rhombohedral Hf₃NbC₂N₂ (R3̄m)
functional: DFT (r2SCAN)
atomic volume: 11.8 Å3/atom